Simulation summary

[rev-vdW-DF2 on r2SCAN+rVV10 geometries] hydrogenated amorphous silicon carbonitride (a-SiCN:H, 39 at.% H, Si₃₆N₂₂C₂₈H₅₄ cell), reaction Si-N + HCl → Si-Cl + H-N of one molecule with one Si-N bond, at one 1.77 Å bond picked for a low transition state, with the attacked Si bonded to 1 H, 1 N and 2 C, and the leaving N to 1 H and 2 Si at angles of 114° and 121° to the bond (remark: not checked against measurements; the glass is a bond-switching model): energy of the molecule beside the bond before it reacts (relative to the free gas and the empty glass) = -0.38 eV
[r2SCAN+rVV10] amorphous SiBCN (hydrogen content 8 at.%, cell composition Si₂₈B₂₄N₅₄C₈H₁₀), reaction Si-N + NH3 → Si-NH2 + H-N of one molecule with one Si-N bond, reaction at one typical 1.74 Å bond, where the attacked Si has 4 N ligands and the departing N binds 1 B and 2 Si at 116° and 121° to that bond (remark: not checked against measurements; the glass is a bond-switching model; other bonds change too; this glass's gap and easiest reactions may be those of defects): energy of the molecule beside the bond before it reacts (relative to the free gas and the empty glass) = 0.37 eV
[r2SCAN+rVV10] amorphous Si₂₈B₆P₄O₇₅ (BPSG, 3 B : 2 P : 14 Si), reaction P=O + HF → P(F)-OH of one molecule with one P=O bond, at one 1.45 Å bond picked as typical, with the attacked P bonded to O at 1.45, O at 1.57, O at 1.57 and O at 1.58 Å, and the double bond's O to P at 1.45 Å, the 2nd of 2 such (remark: not checked against measurements; the glass is a bond-switching model): energy of the molecule beside the bond before it reacts (relative to the free gas and the empty glass) = -0.90 eV
[rev-vdW-DF2 on r2SCAN+rVV10 geometries] amorphous-phase GeS₂, reaction Ge-S + H2O → Ge-OH + H-S of one molecule with one Ge-S bond, for one representative 2.22 Å Ge–S bond, attacked Ge coordinated by 4 S, leaving S by 2 Ge, Ge–S–Ge angle 100° (remark: not checked against measurements; a learned potential made the glass): energy of the molecule beside the bond before it reacts (relative to the free gas and the empty glass) = -0.20 eV
[r2SCAN+rVV10] hydrogenated amorphous silicon carbide (a-SiC:H, 42 at.% H, Si₄₀C₄₄H₆₀ cell), reaction Si-H + H2O → Si-OH + H2 of one molecule with one Si-H bond, single site chosen for low product energy, bond length: 1.49 Å, attacked Si coordination: 1 H + 3 C, leaving H coordination: 1 Si (remark: not checked against measurements; the glass is a bond-switching model): energy of the molecule beside the bond before it reacts (relative to the free gas and the empty glass) = -0.43 eV
[r2SCAN on r2SCAN+rVV10 geometries] amorphous-phase La₂Si₂O₇, reaction Si-O + H2O → Si-OH + H-O of one molecule with one Si-O bond, at one 1.59 Å bond chosen for a low-energy saddle point, where the Si under attack has 4 O neighbours and the leaving O has 1 Si and 2 La, its other bonds lying at 105° and 141° to this one (remark: not checked against measurements; a learned potential made the glass; other bonds change too; the search is unsure in glasses with a metal): energy of the molecule beside the bond before it reacts (relative to the free gas and the empty glass) = -0.42 eV
[r2SCAN+rVV10] amorphous porous organosilicate (SiCOH) with a 2:3 molar ratio of methyl groups to silicon (Si₂₇C₁₈O₄₅H₅₄ structural model), reaction Si-CH3 + H2 → Si-H + CH4 of one molecule with one Si-CH3 bond, one bond selected for low ETS, r = 1.84 Å, θ(Si–C–X) = 110°/111°/111°, nearest neighbors of attacked Si: 3 O and 1 C, of leaving C: 3 H and 1 Si (remark: not checked against measurements; the glass is a bond-switching model): energy of the molecule beside the bond before it reacts (relative to the free gas and the empty glass) = -0.05 eV
[PBE0-D3(BJ) on r2SCAN+rVV10 geometries] amorphous-phase Ta₂O₅, reaction Ta-O + HF → Ta-F + H-O of one molecule with one Ta-O bond, one representative bond, d(Ta–O) = 2.07 Å, forming ∠Ta–O–Ta = 106° and 106°, attacked Ta bound to 6 O, leaving O to 3 Ta (remark: not checked against measurements; a learned potential made the glass; the search is unsure in glasses with a metal): energy of the molecule beside the bond before it reacts (relative to the free gas and the empty glass) = -0.11 eV
[rev-vdW-DF2 on r2SCAN+rVV10 geometries] amorphous-phase Al₂O₃, reaction Al-O + H2 → Al-H + H-O of one molecule with one Al-O bond, breaking one 1.72 Å bond, chosen for its low saddle-point energy, between an attacked Al with 4 O ligands and a leaving O linking 3 Al at 127° and 148° to the bond (remark: not checked against measurements; a learned potential made the glass; other bonds change too; the search is unsure in glasses with a metal; includes a lasting rearrangement of the glass): energy of the molecule beside the bond before it reacts (relative to the free gas and the empty glass) = 0.32 eV
[PBE0-D3(BJ) on r2SCAN+rVV10 geometries] amorphous-phase Si₂N₂O, reaction Si-N + HF → Si-F + H-N of one molecule with one Si-N bond, one representative 1.75 Å bond, attacked Si coordinated by 1 O and 3 N, leaving N by 3 Si at 87° and 134° to that bond (remark: not checked against measurements; a learned potential made the glass): energy of the molecule beside the bond before it reacts (relative to the free gas and the empty glass) = -0.47 eV
[r2SCAN on r2SCAN+rVV10 geometries] amorphous-phase HfSiO₄, reaction Hf-O + NH3 → Hf-NH2 + H-O of one molecule with one Hf-O bond, reaction at one typical 2.11 Å bond, where the attacked Hf has 6 O ligands and the departing O binds 1 Si and 2 Hf at 92° and 135° to that bond (remark: not checked against measurements; a learned potential made the glass; the search is unsure in glasses with a metal): energy of the molecule beside the bond before it reacts (relative to the free gas and the empty glass) = -0.10 eV
[rev-vdW-DF2 on r2SCAN+rVV10 geometries] amorphous sp²-BN, reaction B-N + NH3 → B-NH2 + H-N of one molecule with one B-N bond, one representative bond, d(B–N) = 1.47 Å, forming ∠B–N–B = 110° and 122°, attacked B bound to 3 N, leaving N to 3 B (remark: not checked against measurements; the glass is a bond-switching model; other bonds change too): energy of the molecule beside the bond before it reacts (relative to the free gas and the empty glass) = -0.88 eV